Simulation summary

With r²SCAN+rVV10, we obtain for (Y + V)-doped rutile TiO2 (16-f.u. cell, Ti sites substituted with 1 Y and 1 V) (most stable of the configurations tested, unstressed, P1 space group) (remark: not checked against measurements; the rutile cell can't hold a distortion that may lower it) an ECoN(V) of 4.6, a Δr_max(V) from the ideal site of 0.23 Å, a mean Y–X distance (X = bonded atom) of 2.189 Å, a min. Y bond length of 2.157 Å, an ECoN(Y) of 6 and a Δr_max(Y) from the ideal site of 0.14 Å.